amorphous HfO<sub>2</sub> with 6.7 OH per 100 Å² of surface, reaction [C6H6N]* + HfI4 → I* + [C6H6N]HfI3 at a full inhibitor layer of aniline (bound by aniline + OH* → C6H6N* + H2O; 4.2 per nm²), less one molecule per cell,, 1.19 nm² slab cell, gas phase at 10 Pa | transition-state theory on optB88-vdW//r2SCAN+rVV10 (remark: not checked against measurements; from a constrained structure, not a true saddle; one patch of a glass that a learned potential made; the constraint may raise the top; with estimated vibrations) | k<sub>B</sub> T² d ln k/dT for the reaction from the adsorbed state at 250 °C: 0.84 eV | base-10 logarithm of the unimolecular rate constant from the adsorbed state in s⁻¹ at 250 °C: 4.2 | base-10 logarithm of the reactive sticking coefficient, 250 °C: -6.3
Ru(0001) (clean surface), reaction Ru(chd)(CO)3 → C9H7O3Ru* + H* (by C-H scission; Ru(chd)(CO)3 = tricarbonyl(1,3-cyclohexadiene)ruthenium) at a full inhibitor layer of ethanol (bound by EtOH → C2H5O* + ½ H2; 5.7 per nm²), less one molecule per cell,, 1.57 nm² slab cell, gas phase at 10 Pa | transition-state theory on rev-vdW-DF2//r2SCAN+rVV10 (remark: not checked against measurements; an unconfirmed saddle; the inhibitors move aside, over an unknown barrier; with estimated vibrations) | k<sub>B</sub> T² d ln k/dT for the reaction from the adsorbed state at 250 °C: 1.01 eV | base-10 logarithm of the unimolecular rate constant from the adsorbed state in s⁻¹ at 250 °C: 0.5 | lg(k<sub>rev</sub>/s⁻¹), T = 250 °C: 4.7 | base-10 logarithm of the reactive sticking coefficient, 250 °C: -12.8
methylated amorphous SiO2 (a model of SiOCH), with 2.8 Si-CH3 and 1.4 OH per nm², reaction O-H* + Ru(PhEt)(Et-chd) → O-Ru(PhEt)(Et-chd·H)* (Ru(PhEt)(Et-chd) = (1-ethyl-1,4-cyclohexadiene)(ethylbenzene)ruthenium) at a full inhibitor layer of acetic acid (bound by AcOH + OH* → C2H3O2* + H2O; 0.7 per nm²), 1.45 nm² cell, gas at 10 Pa | transition-state theory on rev-vdW-DF2//r2SCAN+rVV10 (remark: not checked against measurements; crowded by its periodic images; one patch of a glass that a learned potential made; the slab may have a lower form; with estimated vibrations) | k<sub>B</sub> T² d ln k/dT for the reaction from the adsorbed state at 250 °C: 1.89 eV | base-10 logarithm of the unimolecular rate constant from the adsorbed state in s⁻¹ at 250 °C: -5.6 | log10 of the forward rate per site in s⁻¹ at 250 °C, ignoring the reverse reaction: -14.6
amorphous Al<sub>2</sub>O<sub>3</sub> with 7.2 OH per 100 Å² of surface, reaction [C4H12NSi]* + Mo(cht)(CO)3 → [C4H12NSi]Mo(cht)(CO)2* + CO (Mo(cht)(CO)3 = tricarbonyl(cycloheptatriene)molybdenum) at a full inhibitor layer of bis(dimethylamino)dimethylsilane (bound by SiMe2(NMe2)2 + H* → SiC4H12N* + C2H7N; 1.8 per nm²), 1.11 nm² slab cell, gas phase at 10 Pa | transition-state theory on HSE06-D3(BJ)//r2SCAN+rVV10 (remark: not checked against measurements; a spectator ligand has slipped on or left its metal; an unconfirmed saddle; one patch of a glass that a learned potential made; the slab has a lower form; with estimated vibrations) | k<sub>B</sub> T² d ln k/dT for the reaction from the adsorbed state at 250 °C: 1.80 eV | base-10 logarithm of the unimolecular rate constant from the adsorbed state in s⁻¹ at 250 °C: -5.5 | lg(k<sub>rev</sub>/s⁻¹), T = 250 °C: 9.8 | base-10 logarithm of the reactive sticking coefficient, 250 °C: -17.7
bare TiN(100), reaction [C4H9S]* + RuO4 → [C4H9S]ORuO3* at a full inhibitor layer of butanethiol (bound by BuSH → C4H9S* + ½ H2; 5.6 per nm²), 1.78 nm² cell, gas at 10 Pa | transition-state theory on optB88-vdW//r2SCAN+rVV10 (remark: not checked against measurements; from a constrained structure, not a true saddle; the reference layer relaxed to a lower form; the top may be a constrained point on the way into the layer; with estimated vibrations) | k<sub>B</sub> T² d ln k/dT for the reaction from the adsorbed state at 250 °C: 1.24 eV | base-10 logarithm of the unimolecular rate constant from the adsorbed state in s⁻¹ at 250 °C: 0.1 | base-10 logarithm of the reactive sticking coefficient, 250 °C: -10.4
a-Si<sub>3</sub>N<sub>4</sub> with 4.3 NH<sub>2</sub>/nm² and 4.3 NH/nm², reaction N-H* + EtI → N-C2H5* + HI (EtI = iodoethane), 1.16 nm² slab cell, gas phase at 10 Pa | transition-state theory on HSE06-D3(BJ)//r2SCAN+rVV10 (remark: r2SCAN+rVV10 missed its lab check on sticking probabilities; its edge-sharing tetrahedra may be unusually reactive; one patch of a glass that a learned potential made; the slab has a lower form) | k<sub>B</sub> T² d ln k/dT for the reaction from the adsorbed state at 250 °C: 1.39 eV | base-10 logarithm of the unimolecular rate constant from the adsorbed state in s⁻¹ at 250 °C: -0.6 | base-10 logarithm of the reactive sticking coefficient, 250 °C: -11.2
W(110) (clean surface), reaction Hf(NEtMe)4 → C12H31HfN4* + H* (by C-H scission; Hf(NEtMe)4 = tetrakis(ethylmethylamido)hafnium) at a full inhibitor layer of acetic acid (bound by AcOH → C2H3O2* + ½ H2; 7.4 per nm²), less one molecule per cell,, 1.48 nm² slab cell, gas phase at 10 Pa | transition-state theory on r2SCAN+rVV10 (remark: not checked against measurements; an unconfirmed saddle; with estimated vibrations) | k<sub>B</sub> T² d ln k/dT for the reaction from the adsorbed state at 250 °C: 1.63 eV | log10 of the pre-exponential factor for the reaction from the adsorbed state in s⁻¹ at 250 °C: 9.4 | base-10 logarithm of the unimolecular rate constant from the adsorbed state in s⁻¹ at 250 °C: -6.3 | lg(k<sub>rev</sub>/s⁻¹), T = 250 °C: 8.4 | base-10 logarithm of the reactive sticking coefficient, 250 °C: -22.1